DFT results

With r2SCAN-L, we obtain for monoclinic Pt2TaS6 in C2/m a density of states within about 0.2 eV of the Fermi energy of 0.604 states/eV per atom.
With DFT (r2SCAN), we obtain for Mn2CoInN in P4/mmm (+1% biaxial strain in the (001) plane) a density of states within about 0.2 eV of the Fermi energy of 0.655 states/eV per atom, an electron spin polarization in an energy window around EF of -64.14 % and a maximum local spin moment of 3.024 μ_B.
Calculations on Pd2Pt4Ge3 in Amm2 (+2% uniaxial strain along [010]) with DFT (LDA) yield a density of states within about 0.2 eV of the Fermi energy of 0.237 states/eV per atom.
Calculations on Mg4Au3Sn in R-3m with DFT (PBEsol) yield a density of states within about 0.2 eV of the Fermi energy of 0.304 states/eV per atom.
With DFT (LDA), we obtain for trigonal YSc2S3 in P-3m1 a density of states within about 0.2 eV of the Fermi energy of 0.510 states/eV per atom.
With MGGAC, we obtain for Ti6O in P-31m (+2% uniaxial strain along [0001]) a density of states within about 0.2 eV of the Fermi energy of 0.656 states/eV per atom.
Calculations on hexagonal Co2B in P63/mmc with DFT (PBEsol) yield a density of states within about 0.2 eV of the Fermi energy of 0.898 states/eV per atom, an electron spin polarization in an energy window around EF of -43.51 %, an isotropic shear modulus μ (Hill approximation) of 110.2 GPa, an E_VRH of 289.8 GPa, a second-order elastic constant C11 of 362.7 GPa and a second-order elastic constant C12 of 144.0 GPa.
Calculations on orthorhombic Lu3Bi3Al2N in Fmm2 with HISS (remark: doubtful: it relaxed to a cell whose proportions differ from the given one's by over 8%) yield a density of states within about 0.2 eV of the Fermi energy of 0.172 states/eV per atom.
With DFT (PBEsol), we obtain for orthorhombic PtPd4Ag3Au in Imm2 (+2.25% shear, axes [001] and [100]) a density of states within about 0.2 eV of the Fermi energy of 0.564 states/eV per atom, a strain energy Es of 2.063 meV/atom and a shearing stress (τ) of 1.896 GPa.
With HISS, we obtain for orthorhombic NiCu5 in Cmmm (under 5 GPa) a density of states within about 0.2 eV of the Fermi energy of 0.214 states/eV per atom.
Calculations on tetragonal MnCu5Sb in P4/mmm with MGGAC yield a density of states within about 0.2 eV of the Fermi energy of 0.380 states/eV per atom, an electron spin polarization in an energy window around EF of -14.51 % and a maximum local spin moment of 4.002 μ_B.
With DFT (r2SCAN), we obtain for CaAg2Si2 in I4/mmm (+2.4% biaxial strain in the (100) plane, other dimensions held) a density of states within about 0.2 eV of the Fermi energy of 0.284 states/eV per atom, a strain energy Es of 13.47 meV/atom and a mean in-plane normal stress in the tension-positive convention of 4.397 GPa.
With r2SCAN+rVV10, we obtain for Ag8In in I4/mmm (remark: doubtful: the k-mesh, or the interpolation on it, may be too coarse) a density of states within about 0.2 eV of the Fermi energy of 0.258 states/eV per atom.
Calculations on cubic Ge7C in P-43m with DFT (PBEsol) yield a density of states within about 0.2 eV of the Fermi energy of 0.090 states/eV per atom.
Calculations on tetragonal Hf8Cr in I4/mmm with DFT (PBEsol) yield a density of states within about 0.2 eV of the Fermi energy of 1.494 states/eV per atom.
With vdW-DF-cx, we obtain for cubic Ti6IrBi in Pm-3 a density of states within about 0.2 eV of the Fermi energy of 1.136 states/eV per atom.
Calculations on orthorhombic ReFe2Si3 in Cmmm with MS-B86bl yield a density of states within about 0.2 eV of the Fermi energy of 0.455 states/eV per atom, an electron spin polarization in an energy window around EF of -34.23 % and a maximum local spin moment of 1.919 μ_B.
With r2SCAN+rVV10, we obtain for orthorhombic TaV4Mo in Cmmm a density of states within about 0.2 eV of the Fermi energy of 1.190 states/eV per atom.
Calculations on orthorhombic NbMoIr2Co4 in Amm2 with DFT (PBEsol) yield a density of states within about 0.2 eV of the Fermi energy of 0.786 states/eV per atom, an electron spin polarization in an energy window around EF of 2.49 %, an isotropic shear modulus μ (Hill approximation) of 155.2 GPa, an E_VRH of 397.0 GPa, a maximum local spin moment of 0.230 μ_B and a Poisson's ratio from the Hill-averaged bulk and shear moduli of 0.279.
With LDA (VWN), we obtain for Rh3Ga in Fm-3m a density of states within about 0.2 eV of the Fermi energy of 2.171 states/eV per atom, a mean Fermi velocity ⟨vF⟩ of 1.516 10⁵ m/s and a maximum local spin moment of 0.000 μ_B.
With r2SCAN+SOC, we obtain for La3Au2 in R-3c a density of states within about 0.2 eV of the Fermi energy of 1.078 states/eV per atom and a relative energy E_rel (reference: I4/mmm structure) of 31.68 meV/atom.
With TM, we obtain for tetragonal TiAu2 in I4/mmm (+1.2% shear, axes [100] and [001]) a density of states within about 0.2 eV of the Fermi energy of 0.503 states/eV per atom, a mean Fermi velocity ⟨vF⟩ of 2.675 10⁵ m/s, an electron spin polarization in an energy window around EF of 41.92 %, a maximum local spin moment of 0.316 μ_B, a strain energy Es of 0.601 meV/atom and a shearing stress (τ) of 1.059 GPa.
With DFT (r2SCAN), we obtain for trigonal PtCu2Te6 in P-31m a density of states within about 0.2 eV of the Fermi energy of 0.449 states/eV per atom.
With rVV10, we obtain for trigonal Rh5Cu in P-3m1 a density of states within about 0.2 eV of the Fermi energy of 1.335 states/eV per atom.